Computed values

wurtzite GaN (P63mc), iron replacing gallium complexed with boron replacing gallium, charge -1, spin 2, about C1 symmetry, nucleus: Ga with 4 N at 1.92 to 1.96 Å, 3.18 Å from the atom with the most spin by r2SCAN on HSE06 geometries -> e²qQ/h for ⁶⁹Ga -7.82 MHz, Voronoi spin population of the atom 0.007 electrons
beta-Ga2O3 (C2/m), silicon replacing gallium complexed with calcium replacing gallium, charge +1, spin 1/2, on the Ga site with 4 O at a mean 1.84 Å and the Ga site with 6 O at a mean 2.00 Å, about C1 symmetry, nucleus: Ga with 4 O at 1.83 to 1.87 Å, 4.28 Å from the atom with the most spin by r2SCAN on HSE06 geometries -> e²qQ/h for ⁶⁹Ga 17.6 MHz, Voronoi spin population of the atom 0.001 electrons